Formula, Symmetry, Case, Method, Result
La4Hf3TiO14, R-3m, -, MACE-MPA-0 (machine-learned potential), V/N 14.0 Å^3/atom
rhombohedral chromium(III) bromide, -, "nanosheet, 2-layer slab", rev-vdW-DF2, EA 4.91 eV
InGaAlAs3(1 0 0) slab, "Imm2, no. 44", film 4.1 angstroms in thickness, HSE06@PBE, calculated electronic band gap 2.14 eV
yttrium orthoaluminate, "R32, no. 155", -, MACE-MPA-0 (machine-learned potential), G_H 75.20 GPa; modulus of elasticity (Hill average) 197.1 GPa; C11 305.6 GPa; C12 140.6 GPa; C13 114.1 GPa; C33 234.0 GPa